First-principles data

ordered Mg0.125Zn0.875Se (F-43m), C_Zn, an ordered alloy, on the 24g site with 4 Se neighbours at a mean 2.46 Å | HSE06 | maximum stable charge state: 2 e | minimum stable charge state: -1 e
HfO2 (Pca21), La on Hf's site next to La on Hf's site, charge -1, spin 1/2, about C1 symmetry, nucleus: La with 8 O at 2.21 to 3.02 Å, part of the defect, 4.72 Å from the atom with the most spin | r²SCAN on HSE06 geometries (remark: this charge is never the stable one; the defect's images may have set the spin's place; the electron may be partly the host's own) | atomic spin population (Voronoi partitioning): 0.010 electrons
Mo3Si (Pm-3n), Mn on Mo's site | PBEsol on r²SCAN geometries (remark: not checked against measurements) | Mn impurity formation energy, referenced to bulk Mn and bulk Mo: 0.53 eV
clean (10-10)-oriented AlN surface, surface Al atom (bonded to 3 N, and to Co of the adsorbate; level with the adsorbate-free surface's top heavy atom) beside intact adsorbed CoCp(CO)2, coverage 1.08 per nm² | r²SCAN ΔSCF on r²SCAN+rVV10 geometries (remark: its lab check passed, but had no case like this; its calibration, in a metal, may not carry over) | Al 2p3/2 core-level binding energy (CLBE, from the surface's pre-adsorption vacuum level, aligned to one measured peak): 77.79 eV
amorphous In-Ga-Zn-O (In:Ga:Zn = 1:2:1), Zn atom (bonded to 5 O at 1.96 to 2.39 Å), defect-free, quenched sample 5 | HSE06 on r²SCAN geometries (remark: such values missed their lab check; a learned potential made the glass) | ⁶⁷Zn C_Q: -18.5 MHz
otherwise H-covered Ge(001)-2×1, reaction AsH3(g) → AsH2* + H* (dissociative adsorption; AsH2 goes to the Ge atom and H to the Sn atom) at the two atoms of one dimer (bare Ge and bare Sn), 2.56 nm² cell | HSE06-D3(BJ)//r²SCAN+rVV10 (remark: not checked against measurements) | adsorption energy before reaction (negative if bound): -0.95 eV | E(product) − E(separated reactants): -1.65 eV
intermetallic Ru2Al3 (I4/mmm), vacancy-mediated Mg diffusion, on Ru's site, paired with a vacancy of Ru, rich limits set by the pure elements or spontaneous vacancies, ignoring other compounds | PBEsol on r²SCAN geometries (remark: the same calculation in r2SCAN missed its lab check; an upper bound; diffusion in real samples may be far faster) | diffusion activation energy at the equilibrium vacancy concentration under Ru-rich conditions: 5.24 eV | diffusion activation energy at the equilibrium vacancy concentration under Al-rich conditions: 3.56 eV
defect complex of an oxygen vacancy and an added fluorine atom near the a-Hf0.5Zr0.5O2/a-SiO2 heterointerface, 0.3 Å into the amorphous Hf0.5Zr0.5O2 from interface 1 | HSE06 (remark: one site in one model) | net spin magnetic moment in charge state +1: 0.00 μ_B | length of the shortest bond formed by the F atom, with Si, charge state +1: 1.627 Å | partial charge of the fluorine atom from intrinsic atomic orbitals, charge state +1: -0.50 e
CH3CH(CH3)OH* → CH3C(CH3)OH* + H* on Ru(0001) precovered with 9.8 CO/nm², 1.02 nm² cell | optB88-vdW//rev-vdW-DF2 (remark: the same calculation in rev-vdW-DF2 missed its lab check on clean surfaces' barriers; the barrier may be too high, as the path starts above the reactants' lowest state; the barrier may be too low, as DFT didn't follow the whole path; any barrier to entering the layer is left out) | TS energy vs. gas-phase reactant: 0.02 eV
Rh(CH2CHCH2)(CO)2* → Rh(CH2CHCH)(CO)2* + H* on Al/Rh-terminated RhAl(110) with 4.0 preadsorbed C2H5 per nm², 1.01 nm² cell | rev-vdW-DF2 (remark: this method missed its lab check on clean surfaces' barriers; the barrier may be too high, as the path starts above the reactants' lowest state; the layer rearranges into a higher form than its reference, and a lower one may exist) | TS energy vs. gas-phase reactant: -0.85 eV | transition-state energy relative to that on the clean surface, both referenced to the gas phase: 1.02 eV
gaseous VH(vinyl)3, name: hydridotrivinylvanadium | ωB97M-V//ωB97X-D3(BJ) (remark: not checked against measurements) | IE_v: 7.16 eV | adiabatic IP (cation undergoes rearrangement): 4.10 eV | E(neutral) − E(anion) with both at the neutral equilibrium geometry: 0.71 eV | adiabatic electron affinity (rearranged anion): 2.13 eV | VDE of the anion after isomerisation: 2.64 eV
the reactant complex of the gas-phase silylation Co(tmeda)Cl2 + SiHCl3 → Co(SiCl3)(tmeda)Cl + HCl, quartet; tmeda: tetramethylethylenediamine | r²SCAN-D4//ωB97X-D3(BJ) (remark: not checked against measurements) | relative enthalpy at 298 K (vs. separated reactants): -18.5 kJ mol⁻¹
In-Ga-O in the amorphous phase (In:Ga at. ratio 1:5), Ga atom (neighbours O at 1.93, 1.94, 1.98 and 1.99 Å; H at 1.58 Å; nearest metal Ga at 2.85 Å; 1.58 Å from the defect) at interstitial H (charge -1; as H on metal; nearest metals Ga at 1.6 Å, Ga at 2.1 Å, In at 2.9 Å, Ga at 3.0 Å and Ga at 3.0 Å) | HSE06 on r²SCAN geometries (remark: such values missed their lab check; a learned potential made the glass; usually not the lowest form at this charge) | ⁷¹Ga QCC (C_Q): 12.0 MHz | ηQ: 0.85
a-InGaZnO4 (low density, 4.75 g/cc), O atom (neighbours In at 2.06 Å (which has 5 O), In at 2.09 Å (5 O), In at 2.13 Å (6 O)), defect-free, quenched sample 3, rearranged to a lower form, 1 eV broadening, energy scale calibrated to ZnO's measured peak | LAK with a full core hole on r²SCAN geometries (remark: such values missed their lab check; a learned potential made the glass) | X-ray absorption onset E_onset at the O K edge (0.25 Mb criterion): 531.01 eV | center of gravity of the O K-edge absorption from 528 to 548 eV: 538.32 eV | energy position of peak 1 of 3 in the O K-edge X-ray absorption near-edge structure: 533.5 eV | O K-edge absorption peak energy (2nd of 3 peaks): 535.9 eV | energy position of peak 3 of 3 in the O K-edge absorption spectrum: 539.0 eV
β-Si3N4(0001) (NH2: 6.0 nm⁻², NH: 6.0 nm⁻²), band of the bend of NH bonded to two Si (the highest in wavenumber of 3 such; one mode per cell) at the reacting site after the step N-H* + HfI4 → N-HfI3* + HI, 1.5 nm² cell | r²SCAN+rVV10 (remark: such values missed their lab check in r2SCAN+rVV10; the product may have lower forms) | harmonic vibrational wavenumber ν̃: 1259 cm-1
the reaction Ir(EtCp)(cod)* → Ir(EtCp)* + cod* on Ir(100), cod: 1,5-cyclooctadiene | optB88-vdW//rev-vdW-DF2 (remark: this method puts whole depositions too far uphill) | surface reaction energy ΔE, each adsorbate in its own cell: -3.42 eV